First-principles data

Within DFT-HSE06, GaLa3Se6 (Cmc21, #36) is found to have a calculated lowest direct bandgap of 2.52 eV and a calculated band gap with SOC of 2.49 eV.
LuSeO3Cl (Pnma, #62) was studied in DFT-r2SCAN, where its calculated lowest direct bandgap equals 5.00 eV.
Ti5InS8 (C2/m, #12) was studied in DFT-HSE06, where its calculated lowest direct bandgap equals 0.65 eV.
Bi2ZrRb2 (Ibam, #72) was studied in r2SCAN+rVV10, where its calculated lowest direct bandgap equals 0.47 eV and its calculated band gap with SOC equals 0.37 eV.
Within DFT-HSE06, C6H10N2O4 (Ibam, #72) is found to have a calculated lowest direct bandgap of 2.40 eV and a calculated band gap with SOC of 2.30 eV.
BaCa6O17P4 (R-3m, #166) was studied in DFT-HSE06, where its calculated lowest direct bandgap equals 6.06 eV and its calculated band gap with SOC equals 6.05 eV.
Within DFT-r2SCAN, Hf2ON2 (P1) is found to have a calculated lowest direct bandgap of 2.51 eV and a calculated band gap with SOC of 2.36 eV.
potassium fluorotrioxochromate(VI) (P1, #1) was studied in DFT-HSE06, where its calculated lowest direct bandgap equals 4.29 eV and its calculated band gap with SOC equals 4.29 eV.